DFT results

When the gas-phase abstraction MoH2Cp2 + NH2 → MoHCp2 + NH3 is calculated with transition-state theory with Eckart tunneling on ωB97M-V//ωB97X-D3(BJ) (remark: not checked against measurements; overstated, as the saddle lies below the reactants), the log10 per-collision reaction probability (HPL, 100 °C) is -2.5, the log10 per-collision reaction probability (HPL, 200 °C) is -2.6, the log10 per-collision reaction probability (HPL, 300 °C) is -2.7 and the log10 per-collision reaction probability (HPL, 400 °C) is -2.8.
When a vacant Ga site in wurtzite GaN (P6₃mc, hexagonal) (charge -2, spin 1/2, about Cs symmetry, nucleus: N with 3 Ga at 1.84 to 1.85 Å, 3.53 Å from the atom with the most spin, mean of 3 alike) is calculated with HSE06, the p-orbital spin population in the atom's PAW sphere is 0.014 electrons.
We ran ωB97M-V//ωB97X-D3(BJ) on the gas-phase dissociation ZnMe(OAc)⁻ → ZnMe⁻ + OAc (remark: not checked against measurements; the ion is at best metastable) and found that its 0 K dissociation energy is 3.76 eV.
We ran r2SCAN on r2SCAN+rVV10 geometries on a Cl atom (bonded to Si of the surface; one of 2 alike) of reacted WOCl4 (split into Cl2OW (on Si) and 2 × Cl (on Si)) on p(2×2) asymmetric-dimer reconstruction of clean Si(100) (coverage 0.85 per nm²) (remark: other products may be lower) and found that its ground-state partial charge on Cl from Bader analysis is -0.75 e, its QTAIM charge of Cl in the presence of the core hole, including the hole's charge is -0.03 e, its Bader electrons gained by the adsorbate upon core-hole creation (overestimates the charge transfer) is 0.18 and its range of initial-state Cl 2p3/2 core-level shifts among like atoms (max − min) is 0.18 eV.
When dissociative electron attachment to gas-phase IF₃ yielding F⁻ and IF₂ is calculated with PBE0-D3(BJ)//ωB97X-D3(BJ) (remark: not checked against measurements), the thermodynamic threshold (T = 0 K) is -0.35 eV.
We ran transition-state theory on optB88-vdW//r2SCAN+rVV10 on the reaction [C4H9O3P]H* + Hf(NMe2)4 → [C4H9O3P]Hf(NMe2)3* + HNMe2 (Hf(NMe2)4 = tetrakis(dimethylamido)hafnium) at a full inhibitor layer of butylphosphonic acid (bound by BuPO3H2 + OH* → PC4H10O3* + H2O; 3.4 per nm²), less one molecule per cell, on amorphous SiO₂ surface with an OH density of 4.1 nm⁻² (1.45 nm² cell, gas at 10 Pa) (remark: not checked against measurements; a chelated product may be lower; an upper limit; one patch of a glass that a learned potential made; the slab has a lower form; with estimated vibrations) and found that its log10 of the net rate per site in s⁻¹ at 150 °C, ignoring competing reactions is 4.1, its log10 of the net rate per site in s⁻¹ at 250 °C, ignoring competing reactions is 4.1 and its log10 of the net rate per site in s⁻¹ at 350 °C, ignoring competing reactions is 4.0.
When Gd-doped wurtzite GaN with Gd on 16.7% of cation sites ((0001) film at -2% biaxial strain, one quasi-random Ga40Gd8N48 cell) is calculated with PBEsol (remark: not checked against measurements), the lattice parameter a is 3.227 Å and the c is 5.354 Å.
When the gas-phase ion-pair formation e⁻ + Nb(SiH3)Cl4 → Nb(SiH3)Cl3⁺ + Cl⁻ + e⁻ is calculated with ωB97M-V//ωB97X-D3(BJ) (remark: not checked against measurements), the thermodynamic threshold (T = 0 K) is 7.38 eV.